DFT results

We ran DFT-r2SCAN on AcPd<sub>3</sub>Au<sub>2</sub> (space group P6/mmm) and found that its electrons per atom (filled shells, Ac 6d) is 2.0, its band centre from the Fermi level (filled shells, Ac 6d) is -3.38 eV, its electrons per atom (filled shells, Ac 5f) is 0.5, its band centre from the Fermi level (filled shells, Ac 5f) is -2.99 eV, its electrons per atom (filled shells, Pd 4d) is 9.4 and its band centre from the Fermi level (filled shells, Pd 4d) is -2.43 eV.
We ran r2SCAN+U on LiWF<sub>5</sub> (space group C2/c) and found that its mean spins with what they induce (W) is 2 μB.
We ran DFT-r2SCAN on Pd<sub>6</sub>Ag<sub>5</sub>Ga (space group Immm) and found that its field gradient Vzz (Ga) is 1.60 ×10²¹ V/m², its field gradient's asymmetry (Ga) is 0.12, its quadrupole coupling size (Ga) is 6.64 MHz and its highest NQR line (Ga) is 3.33 MHz.
We ran DFT-r2SCAN on GdNi<sub>2</sub>GeSi (space group I4mm) and found that its electrons per atom (filled shells, Ge 4s) is 1.4, its band centre from the Fermi level (filled shells, Ge 4s) is -9.36 eV, its electrons per atom (filled shells, Ge 4p) is 3.1, its band centre from the Fermi level (filled shells, Ge 4p) is -3.50 eV, its electrons per atom (filled shells, Si 3p) is 3.0 and its band centre from the Fermi level (filled shells, Si 3p) is -3.62 eV.
We ran DFT-HSE06 on NiCoP4O12 (space group C2/c) and found that its theoretical band gap is 5.0 eV.
We ran DFT-r2SCAN on La<sub>3</sub>Pd<sub>2</sub>Au<sub>3</sub> (space group Cmcm) and found that its mean Bader charge (La) is 1.56 e, its mean Bader charge (Pd) is -0.79 e and its mean Bader charge (Au) is -1.03 e.
When Co<sub>2</sub>AlGe (space group P4/mmm) is calculated with DFT-r2SCAN, the elastic constant (C11) is 333 GPa, the elastic constant (C12) is 108 GPa, the elastic constant (C13) is 144 GPa, the elastic constant (C33) is 294 GPa, the elastic constant (C44) is 112 GPa and the elastic constant (C66) is 79.0 GPa.
When Nb<sub>3</sub>ZnN (space group Cmcm) is calculated with DFT-r2SCAN, the volume is 14 Å³ per atom.